- ordered Rb$_{1.5}$Na$_{0.5}$Se (#72): r2SCAN+rVV10 energy spacing of the two uppermost valence bands 0.00 eV
- VOF3 (P212121): r2SCAN+rVV10 energy spacing of the two uppermost valence bands 0.00 eV
- Hg$_3$SiS$_2$F$_6$ (#164): r2SCAN+rVV10 energy spacing of the two uppermost valence bands 0.00 eV
- LiGaThCl6 (P-31c): r2SCAN+rVV10 energy spacing of the two uppermost valence bands 0.44 eV
- Na$_3$Li$_2$TcO$_6$ (#12): r²SCAN energy spacing of the two uppermost valence bands 0.09 eV
- Ag$_2$InGaTe$_4$ (#82): r2SCAN+rVV10 energy spacing of the two uppermost valence bands 0.05 eV
- K$_2$MgI$_2$Br$_2$ (#12): r2SCAN+rVV10 energy spacing of the two uppermost valence bands 0.08 eV
- Fr2(NO2)(NO3) (Ima2): r²SCAN energy spacing of the two uppermost valence bands 0.00 eV
- Li$_4$ZnBr$_6$ (#9): r2SCAN+rVV10 energy spacing of the two uppermost valence bands 0.00 eV
- SrMgCdCl6 (P-31c): r2SCAN+rVV10 energy spacing of the two uppermost valence bands 0.00 eV
- Rb2TaNbO6 (Fm-3m): r²SCAN energy spacing of the two uppermost valence bands 0.00 eV
- NaCd$_2$GaS$_4$ (#121): r²SCAN energy spacing of the two uppermost valence bands 0.16 eV